Simulation summary

[r2SCAN] Ta diffusion in bulk Cu (remark: this method missed its lab check): energy of substitutional Ta relative to the lowest-energy Ta configuration there = 0.00 eV, energy of substitutional Ta paired with an Cu-site vacancy, relative to the lowest-energy Ta state there = 1.12 eV